Simulation summary

Na2Cu2CrSe4 (C2/m) / r²SCAN + SOC / magnetocrystalline anisotropy K: 0.083 MJ/m³ / MCA energy: 0.093 meV per magnetic atom / spin contribution to the magnetization: 0.18 T
PtAlSe4 (P2/m) / r²SCAN+rVV10 / Pt 5d orbital occupancy per atom: 8.4 / normalized first moment of the occupied Pt 5d projected density of states about E_F: -3.97 eV / Al 3p orbital occupancy per atom: 1.8 / Se 4p orbital occupancy per atom: 4.3 / normalized first moment of the occupied Se 4p projected density of states about E_F: -3.03 eV
ZrNiAl2 (R-3m) / DFT-r2SCAN / ρλ product along the least favorable axis: 20.6 ×10⁻¹⁶ Ω m² / degree of transport spin polarisation: 25 %
Ba3Pt4Bi4 (P-1) / r²SCAN+rVV10 / enthalpy of formation: -0.76 eV per atom